Calculated properties

Within r²SCAN, the neutral tin vacancy (V_Sn) in SnSc2MgN4 (space group No. 25) (32-atom supercell) (remark: doubtful: the moment doesn't fit the electron count, so bands are partly filled on this k-mesh) is found to have a total spin magnetic moment of the cell of 3.862 μ_B and a largest local magnetic moment (spin contribution) of 1.108 μ_B.
Boron at the oxygen position (B_O) in MgO2 (space group No. 205) (6.25% B-doped) was studied in mTASK, where its total spin magnetic moment of the cell equals 1 μ_B and its largest local magnetic moment (spin contribution) equals 0.128 μ_B.
A neutral Bi vacancy in Mg2GaBiO6 (space group R3) (40-atom cell) was studied in GGA-PBEsol, where its total spin magnetic moment of the cell equals 5.001 μ_B and its largest local magnetic moment (spin contribution) equals 0.560 μ_B.
The neutral zirconium vacancy (Vac_Zr) in VZrO4 (space group No. 12) (36-atom supercell) was studied in GGA-PBEsol, where its total spin magnetic moment of the cell equals 2 μ_B and its largest local magnetic moment (spin contribution) equals 0.512 μ_B.
Iron at the copper position (Fe_Cu) in HgCu2SiSe4 (space group No. 31) (1 of 8 replaced) was studied in vdW-DF2, where its total spin magnetic moment of the cell equals 3.074 μ_B and its largest local magnetic moment (spin contribution) equals 2.666 μ_B.
The neutral magnesium vacancy (V_Mg) (next to 4 S) in Cd3Mg3S5Te (space group No. 8) (36-atom supercell) was studied in GGA-PBEsol (remark: doubtful: the moment doesn't fit the electron count, so bands are partly filled on this k-mesh), where its total spin magnetic moment of the cell equals 0.999 μ_B and its largest local magnetic moment (spin contribution) equals 0.242 μ_B.
W substituting for Fe in LiLa2FeO6 (space group R-3) (1 in 4) was studied in AM05 (remark: not the ground state), where its total spin magnetic moment of the cell equals 8 μ_B and its largest local magnetic moment (spin contribution) equals 2.083 μ_B.
Within LDA, arsenic at the sulfur position (As_S) in KHS (space group No. 63) (1 of 8 replaced) is found to have a total spin magnetic moment of the cell of 1 μ_B and a largest local magnetic moment (spin contribution) of 0.681 μ_B.
Within GGA-PBEsol, Co substituting for Si in Mg2SiO4 (space group P-3m1) (1 in 6) is found to have a total spin magnetic moment of the cell of 5 μ_B and a largest local magnetic moment (spin contribution) of 2.893 μ_B.
Within GGA-PBEsol, a neutral indium antisite on the arsenic site (In_As) (site 6 of 7) in Al2In5As7 (space group No. 1) (28-atom supercell) (remark: doubtful) is found to have a total spin magnetic moment of the cell of 0.360 μ_B and a largest local magnetic moment (spin contribution) of 0.043 μ_B.
Within r²SCAN, phosphorus at the oxygen position (P_O) (site 2 of 2) in YK3B2O6 (space group No. 58) (1 of 24 replaced) is found to have a total spin magnetic moment of the cell of 1 μ_B and a largest local magnetic moment (spin contribution) of 0.295 μ_B.
Nickel at the indium position (Ni_In) in TlSe-type GaInTe2 (1 of 8 replaced) was studied in r²SCAN, where its total spin magnetic moment of the cell equals 1 μ_B.
Within r²SCAN, manganese at the rhodium position (Mn_Rh) in RhKTe2 (space group No. 166) (1 of 7 replaced) is found to have a total spin magnetic moment of the cell of 4 μ_B and a largest local magnetic moment (spin contribution) of 4.230 μ_B.
Within GGA-PBEsol, lead at the silver position (Pb_Ag) in VAg3S3Se (space group No. 160) (1 of 12 replaced) is found to have a total spin magnetic moment of the cell of 1 μ_B and a largest local magnetic moment (spin contribution) of 0.276 μ_B.
Within r2SCAN+D3(BJ)-ATM, yttrium at the calcium position (Y_Ca) in cubic CaSiO3 perovskite (25% Y-doped) (remark: doubtful) is found to have a total spin magnetic moment of the cell of 0.219 μ_B and a largest local magnetic moment (spin contribution) of 0.069 μ_B.
Within r2SCAN+rVV10, the neutral gold vacancy (V_Au) in AuFr4Br3 (space group No. 65) (32-atom supercell) is found to have a total spin magnetic moment of the cell of 1 μ_B and a largest local magnetic moment (spin contribution) of 0.023 μ_B.
Re substituting for Ni in 2H-BaNiO3 (space group P63/mmc) (1 in 6) was studied in vdW-DF-cx, where its total spin magnetic moment of the cell equals 3 μ_B and its largest local magnetic moment (spin contribution) equals 0.889 μ_B.
Within HSE, bismuth at the tellurium position (Bi_Te) (next to 3 Cd and 1 Zn) in Zn4CdSe2Te3 (space group No. 8) (1 of 9 replaced) (remark: doubtful) is found to have a total spin magnetic moment of the cell of 0.000 μ_B and a largest local magnetic moment (spin contribution) of 0.000 μ_B.
Pb substituting for Au in AuCl (space group I41/amd) (1 in 16) was studied in r²SCAN, where its total spin magnetic moment of the cell equals 0.977 μ_B and its largest local magnetic moment (spin contribution) equals 0.222 μ_B.
Within r²SCAN, a neutral cadmium antisite on the nickel site (Cd_Ni) in NiCdRb2F6 (space group No. 225) (40-atom supercell) (remark: not the ground state) is found to have a total spin magnetic moment of the cell of 6 μ_B and a largest local magnetic moment (spin contribution) of 1.753 μ_B.
Within r²SCAN, N substituting for O in La3SeO3 (space group R-3) (4.17% N) is found to have a total spin magnetic moment of the cell of 1 μ_B and a largest local magnetic moment (spin contribution) of 0.030 μ_B.
Within r2SCAN+D4, indium at the silicon position (In_Si) in HP3-SiS2 (1 of 16 replaced) is found to have a total spin magnetic moment of the cell of 0.998 μ_B and a largest local magnetic moment (spin contribution) of 0.078 μ_B.
Within LDA, Co2S25 (space group No. 1) (long dopant–dopant distance) is found to have a total spin magnetic moment of the cell of 2.024 μ_B and a largest local magnetic moment (spin contribution) of 1.387 μ_B.
V substituting for Au in Au3Cu (space group Pm-3m) (1 in 24) was studied in GGA-PBEsol (remark: doubtful), where its total spin magnetic moment of the cell equals 3.148 μ_B.
Within GGA-PBEsol, nitrogen at the oxygen position (N_O) (site 1 of 9) in ScLuLa4O9 (space group No. 8) (1 of 18 replaced) is found to have a total spin magnetic moment of the cell of 1 μ_B and a largest local magnetic moment (spin contribution) of 0.701 μ_B.
Arsenic at the silicon position (As_Si) in wurtz-stannite Cu2MgSiS4 (1 of 4 replaced) was studied in mBJ, where its total spin magnetic moment of the cell equals 1 μ_B and its largest local magnetic moment (spin contribution) equals 0.152 μ_B.
Within GGA-PBEsol, Hf substituting for In in AgInSiSe4 (space group I-4) (1 in 5) is found to have a total spin magnetic moment of the cell of 0.926 μ_B and a largest local magnetic moment (spin contribution) of 0.327 μ_B.
Within rVV10, ruthenium at the germanium position (Ru_Ge) in orthorhombic CuGeO3 (space group No. 51) (25% Ru-doped) (remark: not the ground state; doubtful: the moment doesn't fit the electron count, so bands are partly filled on this k-mesh) is found to have a total spin magnetic moment of the cell of 1.532 μ_B and a largest local magnetic moment (spin contribution) of 0.318 μ_B.
The neutral fluorine vacancy (V_F) in OsRb2O2F4 (space group No. 12) (36-atom supercell) was studied in GGA-PBEsol, where its total spin magnetic moment of the cell equals 0.999 μ_B and its largest local magnetic moment (spin contribution) equals 0.290 μ_B.
Scandium at the iron position (Sc_Fe) (next to 8 Fe) in D03 GaFe3 (space group No. 225) (1 of 24 replaced) was studied in MS1, where its total spin magnetic moment of the cell equals 54.84 μ_B and its largest local magnetic moment (spin contribution) equals 2.644 μ_B.
Hafnium at the yttrium position (Hf_Y) (site 2 of 2) in YHBrI (space group No. 187) (1 of 8 replaced) was studied in LDA (remark: doubtful), where its total spin magnetic moment of the cell equals 0.000 μ_B and its largest local magnetic moment (spin contribution) equals 0.000 μ_B.
Aluminum at the iron position (Al_Fe) in Fe2CaBa3O9 (space group No. 164) (1 of 4 replaced) was studied in SCAN+rVV10 (remark: doubtful: the moment doesn't fit the electron count, so bands are partly filled on this k-mesh), where its total spin magnetic moment of the cell equals 1.972 μ_B and its largest local magnetic moment (spin contribution) equals 2.374 μ_B.